Calculated properties

## reaction AlCpCl2* → AlCl2* + (Cp)* on Al-terminated Ni2Al3(10-11)
rev-vdW-DF2 results
r(Al···C) of the scissile bond in the transition structure: 2.55 angstrom
ν_imag of the transition state (magnitude, slab frozen): 35 cm⁻¹
net adsorbate charge at the transition state from Bader analysis: -2.51 e
zero-point energy correction to the forward activation energy: -0.07 eV

## dissociation of adsorbed Al(CH2CHCH2)I into adsorbed AlI and CH2CHCH2 on the Al-terminated NiAl(100) surface
rev-vdW-DF2 results
remark: the saddle has no imaginary mode on a rigid slab; the barrier may be too low, as DFT didn't follow the whole path
r(Al···C) of the scissile bond in the transition structure: 2.52 angstrom
net adsorbate charge at the transition state from Bader analysis: -2.31 e
zero-point energy correction to the forward activation energy: -0.03 eV